Computed values

AuBi2La2Pt (P-3m1)
functional: r2SCAN+D4
G: 31 GPa
E: 83 GPa

KPaAs2 (R-3m)
functional: r2SCAN+rVV10
G: 26 GPa
E: 66 GPa

Al3AsP2 (Cmc21)
functional: r2SCAN+rVV10
G: 47 GPa
E: 120 GPa

HfSn3O8 (Pmn21)
functional: r2SCAN meta-GGA
G: 101 GPa
E: 261 GPa

KNbO2 (P21/m)
functional: r2SCAN+rVV10
G: 75 GPa
E: 190 GPa

Cu3Nb7O19 (P21)
functional: r2SCAN+U
G: 49 GPa
E: 134 GPa

N7V6 (P-6m2)
functional: r2SCAN meta-GGA
G: 239 GPa
E: 582 GPa

luzonite Ga3AlAs4 (P-43m)
functional: r2SCAN+rVV10
G: 47 GPa
E: 116 GPa

OsSb2Se (P21/c)
functional: DFT (PBEsol)
G: 65 GPa
E: 162 GPa

Ge3O13Ta2Zn2 (P-1)
functional: r2SCAN meta-GGA
G: 78 GPa
E: 206 GPa

AgCa4Zn3 (Pmm2)
functional: r2SCAN meta-GGA
G: 15 GPa
E: 39 GPa

Sc4HfSiO4(AsO4)4 (Imma)
functional: r2SCAN meta-GGA
G: 83 GPa
E: 216 GPa

Hf2O6Ti (P21/c)
functional: r2SCAN meta-GGA
G: 80 GPa
E: 211 GPa

SrMgSbCl (P4/nmm)
functional: r2SCAN+rVV10
G: 22 GPa
E: 56 GPa

ordered OsAs0.5P1.5 (Pm)
functional: r2SCAN+rVV10
G: 162 GPa
E: 389 GPa

AlO4Ta (P42/n)
functional: r2SCAN meta-GGA
G: 44 GPa
E: 116 GPa

N7Sc5Ti4 (Cm)
functional: r2SCAN meta-GGA
G: 141 GPa
E: 341 GPa

Bi4Sb3Br21 (R-3)
functional: r2SCAN+rVV10
G: 6 GPa
E: 15 GPa

Co2MnAl (Fm-3m)
functional: r2SCAN meta-GGA
G: 118 GPa
E: 296 GPa

Co2Si-type Pd2Sn
functional: r2SCAN meta-GGA
G: 22 GPa
E: 63 GPa

GaGdIn6Se20 (P1)
functional: r2SCAN+rVV10
G: 9 GPa
E: 24 GPa

MnO6Ti3 (I41/amd)
functional: r2SCAN meta-GGA
G: 54 GPa
E: 145 GPa

Ta2Si3As (Cmcm)
functional: r2SCAN meta-GGA
G: 100 GPa
E: 251 GPa

Ba2IrO6Ta (Fm-3m)
functional: DFT (PBEsol)
G: 93 GPa
E: 241 GPa

Co4Ge4K2La (I4/mmm)
functional: r2SCAN+rVV10
G: 25 GPa
E: 62 GPa

CoFeSn2 (P2/m)
functional: r2SCAN meta-GGA
G: 58 GPa
E: 147 GPa

N5Pa4Zr (I4/m)
functional: DFT (PBEsol)
G: 109 GPa
E: 285 GPa

Pd3Ta2 (Pmmm)
functional: r2SCAN meta-GGA
G: 62 GPa
E: 169 GPa

AlCsTe2 (C2/c)
functional: r2SCAN+rVV10
G: 9 GPa
E: 24 GPa

C3Cs5InN6 (P1)
functional: r2SCAN meta-GGA
G: 5 GPa
E: 15 GPa

Ag2As7In8Te3 (Cm)
functional: r2SCAN meta-GGA
G: 20 GPa
E: 54 GPa

CaGe2S5 (Cmce)
functional: r2SCAN meta-GGA
G: 14 GPa
E: 36 GPa